| formula | system | functional | remark | enthalpy relative to the separated reactants at 298 K [kJ/mol] |
|---|---|---|---|---|
| the reactant complex of the gas-phase protolysis Ti(NH2)Cl3 + NH3 → Ti(NH2)2Cl2 + HCl | singlet | PW6B95-D3(BJ)//ωB97X-D3(BJ) | not checked against measurements | -62.5 |
| intermediate in the gas-phase exchange of ligands between MoBr4 and BCl3 to give MoBr3Cl and BBrCl2 | triplet, with both the old and the new bonds | PBE0-D3(BJ)//ωB97X-D3(BJ) | not checked against measurements | 6.8 |
| reactant complex of the gas-phase oxidative addition Ir(C2H4)(acac) + CH3CH2I → Ir(C2H4)(C2H5)(acac)I | singlet; acac: acetylacetonate | PBE0-D3(BJ)//ωB97X-D3(BJ) | not checked against measurements | -140.3 |
| reactant complex of the gas-phase abstraction Ru(MeCp)2 + Cl → Ru(cyclo[C(CH2)CHCHCHCH])(MeCp) + HCl | doublet | r2SCAN-D4//ωB97X-D3(BJ) | not checked against measurements | -128.4 |
| product complex of the gas-phase ligand exchange Ti(CH3)Cl3 + Al(N(CH3)2)3 → Ti(N(CH3)2)Cl3 + Al(N(CH3)2)2(CH3) | singlet | r2SCAN-D4//ωB97X-D3(BJ) | not checked against measurements | -183.6 |
| complex of AlH(CH3)F with SiF3CH3 formed when AlH(CH3)2 and SiF4 exchange ligands in the gas phase | singlet | PBE0-D3(BJ)//ωB97X-D3(BJ) | not checked against measurements | -110.2 |
| reactant complex of the gas-phase oxidative addition Mo(CH2CHCH2)Cp(CO) + CH4 → MoH(CH2CHCH2)(CH3)Cp(CO) | singlet | r2SCAN-D4//ωB97X-D3(BJ) | not checked against measurements | -28.2 |
| intermediate in the gas-phase exchange of ligands between PtH(CH3)(CO)2 and SiH4 to give PtH2(CO)2 and SiH3CH3 | singlet, whose only reacting bonds are the old Pt-C and the new Pt-H | PBE0-D3(BJ)//ωB97X-D3(BJ) | not checked against measurements | 2.2 |
| exit-channel complex of the gas-phase MoCl4 + Si2Cl6 → Mo(SiCl3)Cl3 + SiCl4 silylation | triplet | PW6B95-D3(BJ)//ωB97X-D3(BJ) | not checked against measurements | -30.8 |
| the reactant complex of the gas-phase reaction Mo((CH3)3CN)2(N(CH3)2)2 + SiH3OH → Mo((CH3)3CN)2(N(CH3)2)(OSiH3) + HN(CH3)2 | singlet; second reactant: a molecular model of a lone silanol, in its smallest model; surface modeled: silica | ωB97M-V//ωB97X-D3(BJ) | not checked against measurements | -36.5 |
| complex of Zr(N(CH3)2)3I with HN(CH3)2 formed in the gas-phase protolysis of Zr(N(CH3)2)4 by HI | singlet | PBE0-D3(BJ)//ωB97X-D3(BJ) | not checked against measurements | -178.1 |
| product complex of the gas-phase protolysis Rh(EtCp)(cod) + CH3OH → Rh(CH3O)(cod) + EtCpH | singlet; EtCpH: 1-ethylcyclopentadiene, cod: 1,5-cyclooctadiene | ωB97M-V//ωB97X-D3(BJ) | not checked against measurements | 87.4 |